First-principles data

We ran r2SCAN meta-GGA on the (010) surface of WSiC2 in Pmn21 (13.3 Å film) (remark: doubtful: it includes the strain energy of another functional's geometry) and found that its γ_surf is 2.9 J/m².
When the (100) surface of WHfO4 in Pmn21 (9.1 Å film) is calculated with PET-MAD-S 1.6 (machine-learned potential), the γ_surf is 1.2 J/m².
We ran r2SCAN meta-GGA on AgInTe2(110) surface in No. 122 (d_slab = 6.8 Å) and found that its γ_surf is 0.3 J/m².
We ran PBE+D3 on SrHBr(100) surface in No. 129 (d_slab = 12.5 Å) (remark: doubtful: it includes the strain energy of another functional's geometry) and found that its γ_surf is 0.6 J/m².
When ZrCuSiP(100) surface in No. 129 (d_slab = 3.6 Å) is calculated with PET-MAD-S 1.6 (machine-learned potential), the γ_surf is 1.5 J/m².
We ran DFT (PBE) on half-Heusler HfNiSi(110) surface (d_slab = 10.1 Å) (remark: doubtful: it includes the strain energy of another functional's geometry) and found that its γ_surf is 2.3 J/m².
We ran DFT (PBE) on ZnSiP2(11-20) surface in No. 156 (d_slab = 3.7 Å) (remark: doubtful: it includes the strain energy of another functional's geometry) and found that its γ_surf is 0.4 J/m².
When BaTeS2(100) surface in No. 113 (d_slab = 14.4 Å) is calculated with DFT (PBEsol), the γ_surf is 0.4 J/m².